Simulation summary

We ran r2SCAN on tetragonal V2Cr3 (space group I4/mmm, tetragonal) ((001) biaxial strain, ε = -1%) and found that its strain along the (001) plane normal is 0.662 %.

We ran PBEsol on tetragonal Pu2Pt2Sn (space group P4/mbm, tetragonal) and found that its cell volume per atom is 21 A^3/atom.

When tetragonal TaPd2In (space group P4/mmm, tetragonal) is calculated with vdW-DF-cx, the lowest optical phonon frequency at Γ (imaginary shown as negative) is 86.57 cm-1.

When cubic AuGeSb (space group F-43m, cubic) (+2% [110] uniaxial strain) is calculated with HSE06, the theoretical energy band gap is 0.0 eV.